Computed values

Nb$_3$Co$_4$Al (space group P4/mmm) was studied in DFT-r2SCAN, where its formation energy equals -0.17 eV per atom.